Simulation summary

According to DFT-LDA, V<sub>Cu</sub> (q = 0) in tetragonal AgCuIn<sub>4</sub> (I422) (24-atom supercell) has a density of states within about 0.4 eV of the Fermi level of 0.425 states/eV per atom.
According to DFT (PBE), tetragonal CoPtSi<sub>4</sub> (P4/mmm) has a density of states within about 0.4 eV of the Fermi level of 0.238 states/eV per atom.